First-principles data

the reaction Mo(CH$_2$CHCH$_2$)$_4$* + O* → Mo(CH$_2$CHCH$_2$)$_3$* + CH$_2$CH(CH$_2$)O* on Mo(110) precovered with 9.1 O per nm² (1.75 nm² surface supercell) was studied in r2SCAN+rVV10//rev-vdW-DF2 (remark: the same calculation in rev-vdW-DF2 missed its lab check on clean surfaces' barriers; the barrier may be far too high, as the path may not begin at the reactant's lowest pose; the path's real top is probably higher; only an estimate, as no saddle converged), where its activation barrier from reactants adsorbed at infinite separation equals 2.77 eV.